Calculated properties

HfTiO4 [P21], +2% uniaxial strain along [001]
functional: DFT-r2SCAN
E_strain: 2.881 meV atom⁻¹
stress along the uniaxial loading direction (positive for tension): 4.878 GPa

VCl3 [R-3, rhombohedral], +1% equibiaxial strain in (0001)
functional: DFT (LDA)
remark: not the ground state
largest local spin magnetic moment μ_spin: 1.718 μB

RuTiSr2O6 [I4/m, tetragonal]
functional: PBE+rVV10L
near-Fermi-level density of states (DOS, window half-width ≈ 0.2 eV): 0.574 states/eV per atom

GaInNSb [P3m1, trigonal]
functional: DFT-PBE
volume: 22.7 Å³ per atom

MoAs [P6_3/mmc, hexagonal]
functional: DFT-PBEsol
remark: doubtful: it includes the strain energy of another functional's geometry
ΔEf: -0.24 eV per atom

Co2V4C [Fd-3m, cubic]
functional: DFT-PBE
a-axis lattice constant: 10.87 angstrom

CdZn3O4 [Cmm2, orthorhombic]
functional: rev-vdW-DF2
remark: doubtful
near-Fermi-level density of states (DOS, window half-width ≈ 0.2 eV): 0.021 states/eV per atom

rutile GeO2, ε_[001] = -0.75%, uniaxial
functional: DFT (LDA)
E_strain: 0.717 meV atom⁻¹
stress along the uniaxial loading direction (positive for tension): -3.397 GPa

CO2 [P6_222, hexagonal]
functional: DFT-PBE
computed band gap: 6.16 eV

Cr2Tl [I4/mmm], +1.5% uniaxial strain along [001], other dimensions held
functional: DFT (LDA)
remark: without LO-TO splitting
maximum zone-center phonon frequency (no LO-TO splitting): 336 1/cm

hexagonal WC [P-6m2, hexagonal]
functional: DFT-PBEsol
a-axis lattice constant: 2.898 angstrom
c-axis length: 2.828 angstrom
theoretical density: 15.81 g cm⁻³
mean nearest-neighbor separation: 2.191 angstrom
lab value: a = 2.92, c = 2.85 Å (hexagonal), density = 15.7 g/cm³ (α, hexagonal, 293 K)

Al [Fm-3m, cubic]
functional: DFT (LDA)
total DOS at the Fermi energy: 0.407 states/eV per atom
Fermi-surface average of vF: 14.39 10⁵ m/s
polycrystalline shear modulus in the Voigt-Reuss-Hill approximation: 30.23 GPa
VRH Young's modulus: 81.04 GPa
C11: 119.8 GPa
C12: 66.99 GPa
lab value: shear modulus = 25 GPa (approximate), Young's modulus = 70 GPa (thin rod), C11 = 108 GPa (fcc, single crystal, 298 K), C12 = 62 GPa (fcc)